| formula | space group | case | theory | result |
|---|---|---|---|---|
| olivine-type BeAl₂O₄ | - | +3.38% shear strain between [001] and [100] | GGA-PBE | harmonic mean of the directional hole effective masses 1.143 m_0; strain energy Es 4.139 meV per atom; tangential stress 4.674 GPa |
| MgCd₂ZnSe₄ | Cm | - | vdW-DF-C09 | electron band mass 0.10 m_0 |
| NbReS4 | - | sheet, +1.2% biaxial strain in its plane | HSE06@PBE | computed minimum vertical band gap 1.980 eV |
| Si2GeSn | Pm | +1.5% biaxial strain in the (010) plane | GFN1-xTB (tight binding) | strain energy Es 3.722 meV per atom; average of the two in-plane principal stresses (tension taken as positive) 1.636 GPa |
| Ta4OsFe2Ir | R-3m | -1.2% uniaxial strain along [0001] | r2SCAN meta-GGA | density of states within about 0.2 eV of the Fermi energy 0.617 states/eV per atom; spin polarisation near the Fermi level 37.54 %; largest local magnetic moment (spin contribution) 2.126 Bohr magnetons; strain energy Es 1.814 meV per atom; stress along the uniaxial loading direction (positive for tension) -3.142 GPa |
| Ga2Ni2Sn | P4/mbm | - | SevenNet-0 (machine-learned potential) | incompressibility 120 GPa |
| Si₂CGe | I4̄2d | +1% biaxial strain in the (001) plane | GLLB-SC | computed minimum vertical band gap 0.821 eV |
| ordered NiGe₀.₂₅Si₀.₇₅ | Pm | - | DFT-LDA | density of states within about 0.2 eV of the Fermi energy 0.252 states/eV per atom |